First-principles data

Crystal  Space group  Method  Remark  Excess enthalpy over a mechanical mixture of I4mm SrPdPb3 and I4mm BaPdPb3 [meV per atom]
BaSrPd2Pb6  Amm2  r2SCAN+SOC  doubtful: it includes the strain energy of another functional's geometry  0.312